{"compound": "Mg3ZnTe4", "space_group": "P-43m", "system": "temperature: 900, bands: hse06, carriers: holes, doping: 19", "method": "strained cells' levels (r²SCAN, without spin-orbit coupling)", "hole deformation potential Ξ_h [eV]": 1.2}
{"compound": "wurtzite-stannite Cu2HgGeS4", "space_group": "Pmn21", "system": "temperature: 300, bands: hse06, carriers: holes, doping: 19", "method": "strained cells' levels (r²SCAN, without spin-orbit coupling)", "hole deformation potential Ξ_h [eV]": 2.1}